Simulation summary

Compound	System	Theory	Remark	Result
nitrogen incorporated in place of oxygen in an amorphous Ga-Zn-O network (Ga-to-Zn ratio of 2 to 1)	at an O site originally bonded to Ga at 1.85 Å, Ga at 1.92 Å, Zn at 2.20 Å, Zn at 2.24 Å, Fermi level at the conduction band minimum, against ½N2 and ½O2	HSE06 (relaxed in HSE06)	a learned potential made the glass; not checked against measurements, and a related check on crystals missed; one site in one model; may include the glass's own relaxation	formation energy of the defect in the +1 charge state 6.40 eV; formation energy of the defect in the 0 charge state 4.82 eV; formation energy of the defect in the -1 charge state 3.42 eV
interstitial fluorine in amorphous gallium zinc oxide (Ga:Zn = 1:1)	at a site where it rests at charge -1 as a fluoride ion, with F bonded to Zn at 1.97 Å, Ga at 2.05 Å, Zn at 2.43 Å, Fermi level at the conduction band minimum, against ½F2	HSE06 (relaxed in HSE06)	a learned potential made the glass; not checked against measurements; one site in one model	formation energy of the defect in the -1 charge state -3.56 eV
BHOC(CH3)(CHC(CH3)(O)) on Rh(111)	-	rev-vdW-DF2	this method missed its lab check	E_f (vs. BH3(g), H2O(g), CH4(g), H2(g)) 1.53 eV
N on O's site in amorphous In-Ga-Zn oxide (In:Ga:Zn = 4:2:3)	at an O site originally bonded to In at 2.07 Å, In at 2.10 Å, In at 2.17 Å, Fermi level at the conduction band minimum, against ½N2 and ½O2	HSE06 hybrid DFT	a learned potential made the glass; not checked against measurements, and a related check on crystals missed; one site in one model	formation energy of the defect in the +1 charge state 5.29 eV; formation energy of the defect in the -1 charge state 4.36 eV
CH2CCH on the Si-terminated (111) surface of NiSi2	-	optB88-vdW//rev-vdW-DF2	the same calculation in rev-vdW-DF2 missed its lab check	formation energy with CH4(g) and H2(g) as reference states 3.66 eV
BH on O-precovered Mo(110) (8.0 O/nm²)	1.12 nm² cell	RPBE//rev-vdW-DF2	the same calculation in rev-vdW-DF2 missed its lab check on clean surfaces	formation energy with BH3(g) and H2(g) as reference states -0.83 eV; adsorption energy relative to that on the clean surface (positive = destabilized) 0.53 eV
SiF2N(CH3)2 adsorbed on Si-terminated CoSi2(111)	-	optB88-vdW//rev-vdW-DF2	the same calculation in rev-vdW-DF2 missed its lab check	formation energy referenced to gas-phase CH4, NH3, SiH4, HF and H2 -2.84 eV
an interstitial O2 molecule in amorphous Ga-Zn oxide (Ga:Zn = 5:1)	at a site beside a void where it rests at charge 0 as a triplet O2 molecule, with O bonded to no metal, and O bonded to no metal, Fermi level at the conduction band minimum, against O2 gas	HSE06 (relaxed in HSE06)	a learned potential made the glass; not checked against measurements, and a related check on crystals missed; without dispersion; one site in one model	formation energy of the defect in the 0 charge state 1.04 eV; formation energy of the defect in the -1 charge state -0.04 eV; formation energy of the defect in the -2 charge state -0.66 eV